Simulation summary

Sr2Ta2O7 (Cmc21) was studied in r2SCAN+rVV10, where its magnetization M equals 0.00 μB/atom.

Within r²SCAN, Nb7SbSi8O32 (I-42m, no. 121) is found to have a magnetization M of 0.00 μB/atom.

Within r²SCAN, ErNi4Ge (Cmmm, no. 65) (remark: 4f moments left out) is found to have a magnetization M of 0.00 μB/atom.

Within r²SCAN, Zr2ZnGa2 (P4/mbm) is found to have a magnetization M of 0.00 μB/atom.

La2MgRuO6 (R-3, no. 148) was studied in r²SCAN, where its magnetization M equals 0.20 μB/atom.

CdZn23Ga24O24N24 (Cm, no. 8) was studied in r²SCAN, where its magnetization M equals 0.00 μB/atom.

Within HSE06+D3, CdAsP (Pna21, no. 33) is found to have a magnetization M of 0.00 μB/atom.

Within r2SCAN+rVV10, Sr2Te5 (Cmcm, no. 63) is found to have a magnetization M of 0.00 μB/atom.

CsCl-type RhGa was studied in r2SCAN+rVV10, where its magnetization M equals 0.00 μB/atom.

Within r2SCAN+D4, SnAsTe3 (R3m) is found to have a magnetization M of 0.00 μB/atom.

Li4MnNb2WO12 (P1) was studied in r²SCAN, where its magnetization M equals 0.00 μB/atom.

Within r²SCAN, Pd8In2S (P4/mmm, no. 123) is found to have a magnetization M of 0.00 μB/atom.

Sc4Ge2C (I4/mmm) was studied in r²SCAN, where its magnetization M equals 0.00 μB/atom.

Within r²SCAN, Dy4Sb3 (I-43d) (remark: 4f moments left out) is found to have a magnetization M of 0.00 μB/atom.

Within r²SCAN, V2RuGe (Ama2, no. 40) (remark: the magnetic order is undecided) is found to have a magnetization M of 0.00 μB/atom.

Within r²SCAN, KSbClF3 (Pbca) is found to have a magnetization M of 0.00 μB/atom.

Within r²SCAN, HfCu2P2 (P-3m1, no. 164) is found to have a magnetization M of 0.00 μB/atom.

Ba3In2O5F2 (I4/mmm, no. 139) was studied in r²SCAN, where its magnetization M equals 0.00 μB/atom.

Ag8CdAl2 (C2/m) was studied in r²SCAN, where its magnetization M equals 0.00 μB/atom.

NbWO5 (C2/c, no. 15) was studied in HSEsol, where its magnetization M equals 0.14 μB/atom.

Within r²SCAN, La5CuBi3 (P63/mcm, no. 193) (remark: the magnetic order is undecided) is found to have a magnetization M of 0.30 μB/atom.

HfFe3 (P3m1, no. 156) was studied in r²SCAN, where its magnetization M equals 1.60 μB/atom.

Cr7RuN16 (P-6m2, no. 187) was studied in r²SCAN (remark: the magnetic order is undecided), where its magnetization M equals 0.03 μB/atom.

Within r2SCAN+rVV10, V3C2 (Cmcm, no. 63) is found to have a magnetization M of 0.00 μB/atom.